Calculated properties

Compound & Symmetry & Case & Functional & Remark & Result \\
\hline
Cs6I5 & C2/m & - & HSE06 hybrid DFT & - & computed smallest direct gap 0.74 eV; computed band gap with SOC 0.58 eV \\
Sr$_2$Ir$_4$ZnGa$_3$ & #115 & - & r2SCAN meta-GGA & - & asymmetry parameter of the electric field gradient at Sr 0.12 \\
FeInO & #123 & - & r2SCAN meta-GGA & With all its spins parallel, the crystal lies 21 meV per spin above this order in r2SCAN+rVV10, which is far more than in the model. So its spins don't follow the model, and none of these values can be relied on & Curie–Weiss temperature 247 K \\
Rb$_2$Na$_3$ReO$_6$ & #12 & Mo$_{Re}$, defect formation energy minimized over growth conditions & r2SCAN with HSE06 band edges & further charges may be stable & E$_{form}$ (E$_F$ at midgap) 1.12 eV \\
LiSr$_2$Be(B$_2$O$_5$)(BO$_3$) & #14 & for T = 300 K & r2SCAN meta-GGA & - & heat-capacity-weighted anharmonic linewidth (% of frequency) 4.1 \\
ScTi$_2$N$_2$ & #71 & Vac$_{Sc}$ (q = 0), μ_Sc at the Sc-rich limit & r2SCAN meta-GGA & - & ΔE$_f$ without atomic relaxation 4.86 eV \\
RhBr3 & C2/m & holes & HSE06 + spin-orbit coupling & - & thermopower S with 1e+18 carriers/cm³ at 600 K 764 uV/K; thermopower S with 1e+19 carriers/cm³ at 600 K 566 uV/K; thermopower S with 1e+20 carriers/cm³ at 600 K 368 uV/K; thermopower S with 1e+21 carriers/cm³ at 600 K 176 uV/K \\
MgCoFeO$_4$ & #91 & - & HSE06 hybrid DFT & - & maximum magnitude of the atomic-sphere moment μ(Fe) 4.06 μ_B; maximum magnitude of the atomic-sphere moment μ(O) 0.20 μ_B \\
Sb$_2$S$_3$ & #2 & conduction electrons & r2SCAN + spin-orbit coupling & - & thermopower S with 1e+21 carriers/cm³ at 300 K -36 uV/K \\
Rb2ThF6 (rubidium thorium fluoride) & P-62m, No. 189 & point defect O_F, Wyckoff position 3f (0.22, 0, 0), growth conditions most favorable for the defect & r2SCAN with HSE06 band edges & - & formation energy in the +2 charge state with the Fermi level at the valence band maximum -1.17 eV \\
CsHgAuSe$_2$ & #67 & - & r2SCAN+rVV10 & - & magnitude of the Hg quadrupole coupling constant 57.9 MHz; highest-frequency Hg NQR line 29.3 MHz; electric field gradient V$_{zz}$ at Au -48.5 ×10²¹ V/m²; asymmetry parameter of the electric field gradient at Au 0.37; magnitude of the Au quadrupole coupling constant 642 MHz; highest-frequency Au NQR line 328 MHz \\
Sr5Ge2As & I4/mcm & - & r2SCAN meta-GGA & - & V/N 31.9 Å³/atom \\
ZrCl$_3$ & #193 & - & r2SCAN+rVV10 & - & Zr spin moment 0.10 μ_B \\
Sr2CaOsO6 & P21/c & - & r2SCAN shifted to the HSE06 gap & - & real part of the complex refractive index at 589 nm 1.83 \\
LiSrPO$_4$ & #169 & - & r2SCAN meta-GGA & - & square root of the c-axis mean-square displacement (MSD) of Li at 298 K 0.117 Å; √⟨u_⊥c²⟩ of Li at 298 K 0.103 Å; square root of the c-axis mean-square displacement (MSD) of Sr at 298 K 0.081 Å; √⟨u_⊥c²⟩ of Sr at 298 K 0.096 Å; square root of the c-axis mean-square displacement (MSD) of P at 298 K 0.073 Å; √⟨u_⊥c²⟩ of P at 298 K 0.074 Å \\
Sr$_2$Ga & #12 & - & r2SCAN meta-GGA & - & density of states at the Fermi level 0.53 per eV per atom \\
NaZn(CO3)(OH) & Pc & - & r2SCAN meta-GGA & - & H rms displacement from equilibrium along a, ⟨u_a²⟩^(1/2), at 298 K 0.167 Å; b-axis RMS displacement of H at 298 K 0.157 Å; square root of the c-axis mean-square displacement (MSD) of H at 298 K 0.143 Å; C rms displacement from equilibrium along a, ⟨u_a²⟩^(1/2), at 298 K 0.113 Å; b-axis RMS displacement of C at 298 K 0.100 Å; square root of the c-axis mean-square displacement (MSD) of C at 298 K 0.094 Å \\
CuMnGaSe$_3$ & #8 & - & r2SCAN meta-GGA & - & rms vibrational amplitude of copper along a single axis at T = 0 K 0.055 Å; rms vibrational amplitude of manganese along a single axis at T = 0 K 0.052 Å; rms vibrational amplitude of gallium along a single axis at T = 0 K 0.045 Å; rms vibrational amplitude of selenium along a single axis at T = 0 K 0.044 Å \\
AuCr$_4$S$_8$ & #216 & - & r2SCAN meta-GGA & - & Pugh's ratio B/G 3.85 \\
Ag$_3$Mg$_4$F$_{12}$ & #204 & - & r2SCAN meta-GGA & - & stiffness constant D in the magnon dispersion E = Dq² 32 meV Å²; exchange stiffness 0.05 pJ/m \\
Ru$_3$PdAl$_4$ & #47 & - & r2SCAN meta-GGA & - & lowest plasmon excitation energy 20.68 eV; width of the energy range where the principal components of Re ε differ in sign 0.00 eV \\
HfAgAu & #123 & gold-197 Mössbauer spectra & r2SCAN meta-GGA & - & Au quadrupole splitting -0.30 mm/s; electric field gradient V$_{zz}$ at Au -2.82 ×10²¹ V/m²; asymmetry parameter of the electric field gradient at Au 0.00 \\
KMnH2Cl8 & P-1 & - & r2SCAN+U+rVV10 & - & V/N 24.3 Å³/atom \\
CaFeCuC & P4/nmm & - & r2SCAN + spin-orbit coupling & - & MCA constant -0.16 MJ/m³; magneto-crystalline anisotropy energy E$_{MCA}$ -0.060 meV per magnetic atom \\
Ga$_4$GeSb$_2$Te & #121 & O$_{Sb}$ & HSE06 hybrid DFT & - & E(+1/-1) - E$_{VBM}$ 0.44 eV; E$_{CBM}$ - E(+1/-1) 0.47 eV \\
I41md NbAs(001) on Ia-3 AgSbF6(100) & - & - & r2SCAN+rVV10 & - & dipole potential step across the interface -0.66 eV \\
K3CaIr2O9 & P63/mmc & 193Ir Mössbauer spectrum & r2SCAN meta-GGA & - & Ir quadrupole splitting -1.26 mm/s; electric field gradient V$_{zz}$ at Ir -8.20 ×10²¹ V/m²; asymmetry parameter of the electric field gradient at Ir 0.00 \\
Ti2Ni & I4/mcm & - & r2SCAN meta-GGA & - & total energy of the lowest non-AM ordering minus that of the lowest AM ordering 18 meV per magnetic atom \\
Sc8Hf & I4/mmm & - & r2SCAN meta-GGA & - & number of electrons outside the atoms per formula unit 0.03 \\
LaGaIrO$_6$ & #163 & - & r2SCAN meta-GGA & - & Ir-projected spin moment magnitude from a calculation with spin-orbit coupling 1.05 μ_B; O-projected spin moment magnitude from a calculation with spin-orbit coupling 0.16 μ_B \\
LaPtZnGe$_2$ & #119 & - & r2SCAN meta-GGA & - & asymmetry parameter of the electric field gradient at Ge 0.17 \\
La(SO4)Cl & P21/c & at 300 K & r2SCAN meta-GGA & - & four-phonon percentage of the total scattering rate of heat-carrying phonons 14; 100 × κ$_C$/(κ$_P$ + κ$_C$) 32 \\